Simulation summary

## Sr2CaP2O8(0001) slab (R-3m)
DFT (r2SCAN) results
E_vac − E_VBM: 4.5 eV

## MgSiO3 (Pbca), (021) surface
DFT (r2SCAN) results
E_vac − E_VBM: 7.3 eV

## NdInO3 (Pnma), (121) surface
DFT (r2SCAN) results
remark: 4f levels left out
E_vac − E_VBM: 6.2 eV

## ThBa2O4(110) slab (Pbam)
DFT (r2SCAN) results
E_vac − E_VBM: 3.0 eV

## AlCdSbSe(010) slab (Pca21)
r2SCAN+rVV10 results
E_vac − E_VBM: 5.1 eV

## GaCsS2-mC16(010) slab
r2SCAN+rVV10 results
E_vac − E_VBM: 4.9 eV

## AgNd3SiS7(10-10) slab (P63)
r2SCAN+rVV10 results
remark: 4f levels left out
E_vac − E_VBM: 5.7 eV

## SrSiN2(100) slab (P21/c)
DFT (r2SCAN) results
E_vac − E_VBM: 2.3 eV

## lanthanum orthoantimonate(100) slab (P21/c)
r2SCAN+rVV10 results
E_vac − E_VBM: 6.0 eV

## Cu2InBSe4 (I-42m), (102) surface
DFT (r2SCAN) results
E_vac − E_VBM: 5.2 eV

## Bi2Ca3Te6(0001) slab (R-3m)
r2SCAN+rVV10 results
E_vac − E_VBM: 5.8 eV

## AlAgP2S6(001) slab (C2)
r2SCAN+rVV10 results
E_vac − E_VBM: 6.0 eV

## lithium tetracyanoborate(110) slab (P-43m)
r2SCAN+rVV10 results
E_vac − E_VBM: 9.5 eV

## HfBaN2(001) slab (P4/nmm)
r2SCAN+rVV10 results
E_vac − E_VBM: 2.2 eV

## MgNa2Te2(010) slab (Ibam)
DFT (r2SCAN) results
E_vac − E_VBM: 5.1 eV

## InScSe3(010) slab (Cmc21)
r2SCAN+rVV10 results
E_vac − E_VBM: 6.5 eV

## YbCl2 (Pbca), (121) surface
DFT (r2SCAN) results
E_vac − E_VBM: 2.9 eV

## orthorhombic magnesium germanium nitride(100) slab
DFT (r2SCAN) results
E_vac − E_VBM: 5.0 eV

## HgCs2Te(111) slab (Fm-3m)
r2SCAN+rVV10 results
E_vac − E_VBM: 3.4 eV

## AlBa3Sb3(001) slab (Cmce)
DFT (r2SCAN) results
E_vac − E_VBM: 3.3 eV

## Ge2ON2 (Cmc21), (110) surface
DFT (r2SCAN) results
E_vac − E_VBM: 6.8 eV

## Cd5HgO6(10-1) slab (C2/m)
DFT (r2SCAN) results
E_vac − E_VBM: 4.9 eV

## BaB2S4(010) slab (Cc)
r2SCAN+rVV10 results
E_vac − E_VBM: 5.7 eV

## Li2FeAlO4 (C2221), (110) surface
r2SCAN+U results
E_vac − E_VBM: 5.5 eV

## half-Heusler CoHfSb(110) slab, no spin
DFT (r2SCAN) results
E_vac − E_VBM: 4.1 eV

## Sr4LiB3N6(211) slab (Im-3m)
DFT (r2SCAN) results
E_vac − E_VBM: 3.8 eV

## CdZnTe2 (I-42d), (110) surface
r2SCAN+rVV10 results
E_vac − E_VBM: 5.5 eV

## In3Cu3O8(310) slab (C2/m)
DFT (r2SCAN) results
E_vac − E_VBM: 5.6 eV

## In2Zn2O5(11-20) slab (R3m)
DFT (r2SCAN) results
E_vac − E_VBM: 5.8 eV

## ordered CsSe0.5S0.5(10-2) slab (P21/c)
DFT (r2SCAN) results
E_vac − E_VBM: 3.3 eV

## ZnTmCsTe3(010) slab (Cmcm)
r2SCAN+rVV10 results
remark: 4f levels left out
E_vac − E_VBM: 2.6 eV

## Tb3NS3(100) slab (Pnma)
r2SCAN+D4 results
remark: 4f levels left out
E_vac − E_VBM: 5.3 eV